Calculated properties

[r²SCAN] orthorhombic HoTi3Sn (Pmma): formation energy = -0.36 eV per atom
[r²SCAN] orthorhombic ScPdAs (Pnma): formation energy = -1.21 eV per atom
[r2SCAN+rVV10] monoclinic Bi2Sn2O5 (P2_1): formation energy = -1.50 eV per atom
[r²SCAN] cubic V6RuTl (Pm-3): formation energy = 0.01 eV per atom
[r²SCAN] Nb2Cr4C3 (C2/m): formation energy = -0.07 eV per atom
[HSE06] rhombohedral Mg3IrO6 (R-3): formation energy = -1.87 eV per atom
[r2SCAN+rVV10] monoclinic Ta3SiBi2 (C2): formation energy = -0.21 eV per atom
[r2SCAN+rVV10] orthorhombic Cu3VS3 (Imm2): formation energy = -0.48 eV per atom
[r²SCAN] orthorhombic Ba5PbNb2S10 (Fmm2): formation energy = -1.77 eV per atom
[r²SCAN] orthorhombic Cs2NaBi (Cmcm): formation energy = -0.51 eV per atom
[r²SCAN] monoclinic Fe2Ni2Ir (P2_1/m): formation energy = -0.09 eV per atom
[r2SCAN+U] triclinic ZnSc2CrO6 (P-1): formation energy = -2.87 eV per atom